When MgPt2Al (No. 139) is calculated with GGA-PBEsol, the electronic density of states near the Fermi level (within about 0.4 eV) is 0.284 states/eV per atom. We ran SG4 on the (110) face of TiNb2Mo (No. 225) (film 4.5 angstroms in thickness) (remark: doubtful: it includes the strain energy of another functional's geometry) and found that its surface energy per unit area is 2.41 J/m^2. We ran RS-DDH on LaCrCl6 (No. 225) and found that its maximum atom-resolved spin moment is 2.849 Bohr magnetons. We ran HSE on a H_i (q = 0) center in RbLi2InCl6 (No. 148) (30-atom supercell) and found that its maximum host-atom displacement Δr_max is 1.855 angstrom.